{"compound": "hexagonal Dy (101̄0) on orthorhombic KNbO₃ (100)", "method": "r2SCAN+rVV10", "remark": "this method failed a lab check: work of separation", "work of separation per unit area [J m⁻²]": 2.20}
{"compound": "largely disordered La on amorphous HfSiO4 with 2 O/nm² between them", "method": "r2SCAN", "remark": "a learned potential made the glass; this method failed its lab check", "Φm,eff [eV]": 3.447}
{"compound": "HfO₂ (100) [Pca2₁] on a triclinic HfZrO₄ (001) [baddeleyite (001)] substrate", "method": "r2SCAN+rVV10 with HSE06 band edges", "valence band offset ΔEv (positive if lower in the substrate) [eV]": -0.12, "conduction band offset ΔEc (positive if lower in the substrate) [eV]": 0.55}
{"compound": "orthorhombic CuTe (001) on monoclinic Y₂SiO₅ (111̄)", "method": "r2SCAN+rVV10", "minimum distance across the interface d_min [angstrom]": 2.80, "interfacial dipole [eV]": 0.19}
{"compound": "monolayer PtS2 on Pd(111)", "method": "r2SCAN+rVV10 with HSE06 band edges", "remark": "this method failed a lab check: a barrier's change between two contacts, against spectra", "electron injection barrier [eV]": 1.262, "hole injection barrier [eV]": 1.388}
{"compound": "cubic RbF (100) on orthorhombic La₃TaO₇ (100)", "method": "r2SCAN+rVV10", "work of separation per unit area [J m⁻²]": 0.68, "minimum distance across the interface d_min [angstrom]": 2.47, "interfacial dipole [eV]": 0.31}
{"compound": "In0.1875Ga0.8125P/Al0.125Ga0.875As0.4375P0.5625 on In0.1875Ga0.8125P(001)", "method": "HSE06 + SOC", "conduction band offset ΔEc (positive if lower in the first layer) [eV]": 0.015, "valence band offset ΔEv (positive if lower in the second layer) [eV]": -0.181, "calculated Eg(first layer) [eV]": 2.201, "calculated Eg(second layer) [eV]": 2.035}
{"compound": "tetragonal ZrO₂ (101) on 1L WS₂", "method": "r2SCAN+rVV10", "remark": "it rests on a soft mode; an idealized interface; this method failed its lab check", "inverse areal capacitance of the interface with ions free to relax [m²/F]": 9.9, "relaxed-ion EOT penalty [angstrom]": 3.4}
{"compound": "trigonal CaZn₂As₂ (0001) on HfO₂ (100) [Pca2₁]", "method": "r2SCAN+rVV10", "work of separation per unit area [J m⁻²]": 0.86, "minimum distance across the interface d_min [angstrom]": 2.02, "interfacial dipole [eV]": 0.40}
{"compound": "P4/nmm LaOCl(001) on Fm-3m VN(100)", "method": "r2SCAN+rVV10", "remark": "an idealized interface; this method failed its lab check", "inverse areal capacitance of the interface with ions held fixed [m²/F]": 2.0, "EOT adder in the frozen-ion approximation [angstrom]": 0.7}
{"compound": "SiO₂ (001) [P4₁2₁2] on tetragonal MoO₂ (001)", "method": "r2SCAN+rVV10", "remark": "this method missed its lab check", "out-of-plane static dielectric constant of the film": 3.86}
{"compound": "monolayer PtSe₂ stacked on monolayer SnS", "method": "r2SCAN+rVV10 with HSE06 band edges", "conduction band offset ΔEc (positive if lower in the bottom layer) [eV]": -0.894}